Calculated properties

Within r²SCAN, the S_N defect in In3NAsSb in Imm2 (1 in 5) is found to have a density of states within about 0.4 eV of the Fermi level of 0.134 states/eV per atom. Ga substituting for Ni in FeCo2Ni in R3m (11.1% Ga) was studied in GGA-PBEsol, where its density of states within about 0.4 eV of the Fermi level equals 1.147 states/eV per atom, its spin polarisation near the Fermi level equals -40.30 %, its net spin moment of the cell equals 53.54 μB and its largest spin moment on one atom equals 2.261 μB. Within optB88-vdW, the Ga_Ge defect in AuYCaGe in F-43m (1 in 8) is found to have a density of states within about 0.4 eV of the Fermi level of 0.330 states/eV per atom. V2Ti2Si2C in Cm was studied in SG4, where its density of states within about 0.4 eV of the Fermi level equals 0.677 states/eV per atom. Within r²SCAN, the O_i (q = 0) defect in In2Y6CO in Fm-3m (30-atom cell) is found to have a density of states within about 0.4 eV of the Fermi level of 0.414 states/eV per atom. Within r²SCAN, MoW2Ta in P4mm is found to have a density of states within about 0.4 eV of the Fermi level of 0.415 states/eV per atom. Within DFT-LDA, a neutral Cu vacancy in MnCu3Te4 in P-43m (32-atom cell) is found to have a density of states within about 0.4 eV of the Fermi level of 0.525 states/eV per atom, a spin polarisation near the Fermi level of 42.49 %, a net spin moment of the cell of 7.363 μB and a largest spin moment on one atom of 2.701 μB. Within HISS, the C_Co defect (site 2 of 5) in Co9Fe in P-6m2 (11.1% C) is found to have a density of states within about 0.4 eV of the Fermi level of 0.220 states/eV per atom, a spin polarisation near the Fermi level of -9.46 %, a net spin moment of the cell of 18.35 μB and a largest spin moment on one atom of 3.355 μB. Within BEEF-vdW, the Sn_Ga defect in GaAg4Au in Amm2 (1 in 6) is found to have a density of states within about 0.4 eV of the Fermi level of 0.276 states/eV per atom. The O_N defect (site 6 of 8) in Ti5Zr2HfN8 in R3m (4.17% O) was studied in OFR2, where its density of states within about 0.4 eV of the Fermi level equals 0.399 states/eV per atom. Nb6SeS3 in Amm2 was studied in r2SCAN+D3(BJ), where its density of states within about 0.4 eV of the Fermi level equals 0.520 states/eV per atom and its energy of mixing from Nb3Se2 and Nb3S2 in the I4/mmm structure equals 4.446 meV/atom. The Ge_Al defect in AlZn3 in I4/mmm (1 in 8) was studied in HSE, where its density of states within about 0.4 eV of the Fermi level equals 0.288 states/eV per atom.